DFT results

Within LDA, Au8In2SnPbSb4 in Cmmm, no. 65 is found to have a formation energy per atom of 0.03 eV atom⁻¹.
Within SCAN+rVV10, Ca2AlBiO6 in R3, no. 146 (remark: doubtful) is found to have a formation energy per atom of -2.56 eV atom⁻¹.
Within PBEsol, CaAg2GeO4 in I222, no. 23 is found to have a formation energy per atom of -1.43 eV atom⁻¹.
C3H6S in P2_1/c, no. 14 was studied in rVV10, where its formation energy per atom equals -0.12 eV atom⁻¹.
Re2IrNi3Ga2 in P-4m2, no. 115 was studied in SevenNet-l3i5 (machine-learned potential) (remark: doubtful: it relaxed to a cell whose proportions differ from the given one's by over 8%), where its formation energy per atom equals -0.05 eV atom⁻¹.
Within PBEsol, RaAs2O6 in P-31m, no. 162 is found to have a formation energy per atom of -1.84 eV atom⁻¹.
VMn2 in Fd-3m, no. 227 was studied in r2SCAN, where its formation energy per atom equals 0.20 eV atom⁻¹.
Within PBEsol, Co2Pt7 in P-31m, no. 162 is found to have a formation energy per atom of -0.04 eV atom⁻¹.
Ga2CS in P-4m2, no. 115 was studied in RPA@r2SCAN, where its formation energy per atom equals -0.31 eV atom⁻¹.
Within LDA, Pt5IrGe3 in Amm2, no. 38 (remark: doubtful: it includes the strain energy of another functional's geometry) is found to have a formation energy per atom of -0.28 eV atom⁻¹.
Within MACE-MPA-0 (machine-learned potential), TiSSe4O12 in P-1, no. 2 is found to have a formation energy per atom of -1.15 eV atom⁻¹.
W2Mn4GeSi in P4/mmm was studied in BEEF-vdW, where its formation energy per atom equals -0.12 eV atom⁻¹.